DFT results

cubic InN | the relaxation of a second structure type (r2SCAN+rVV10) | calculated change of the functional's gap to the rock-salt form 0.47 eV | change of volume to the rock-salt form -19.2 %